r2SCAN+rVV10 gives a C atom (bonded to 3 H and In; C-In 2.16 Å) of intact adsorbed InMe3 on a-SiO₂ with OH coverage of 4.1 nm⁻² (coverage 0.69 per nm²) (remark: one small patch, and a learned potential made the glass; the surface is metastable, as it has a lower form) an internuclear distance of the carbon-hydrogen bond of 1.09 Å and a vertical position with respect to the top non-H surface atom prior to adsorption of 1.8 Å.